At the HSE06 level, tetragonal NiCuIn₄ (P4/mmm) shows a theoretical bandgap of 0.00 eV.

At the r2SCAN level, the (100) surface of LaIr2In2 (I4/mmm) (4.3 Å film) shows a theoretical bandgap of 0.00 eV.

At the HSE06 level, a tetragonal Hf₄CuGa(101) slab (P4/mcc) (8.1 Å slab) shows a theoretical bandgap of 0.00 eV.

At the HSE06 level, a rhombohedral BaPd₂Ga(112̄0) slab (R3̄m) (4.4 Å slab) shows a theoretical bandgap of 0.00 eV.

According to HSE06, a monoclinic BeCdHgTe₃(010) slab (Cm) (10.9 Å slab) has a theoretical bandgap of 2.04 eV.

At the HSE12s level, a monoclinic Pt₂Pd₅(001) slab (C2/m) (6.1 Å slab) shows a theoretical bandgap of 0.00 eV.

At the HSE06 level, a monoclinic MgRuO₄(001) slab (P2/c) (12.6 Å slab) (remark: doubtful) shows a theoretical bandgap of 0.40 eV.

According to HSE06, a hexagonal VNiGa(112̄0) slab (P6₃/mmc) (8.2 Å slab) has a theoretical bandgap of 0.00 eV.

At the HISS level, an orthorhombic SrAu₂SiSe₄(010) slab (I222) (15.4 Å slab) shows a theoretical bandgap of 2.41 eV.

According to HSE12s, an orthorhombic Ca₂LaIr(010) slab (Pnma) (9.6 Å slab) has a theoretical bandgap of 0.00 eV.

At the vdW-DF-cx level, VIr3In2 (P4/mmm) shows a theoretical bandgap of 0.00 eV.

At the r2SCAN level, cubic HoB₁₂ (Fm3̄m) shows a theoretical bandgap of 0.00 eV. Experiment gives HoB12 (Fm-3m) a band gap of 0 eV (metallic, no gap).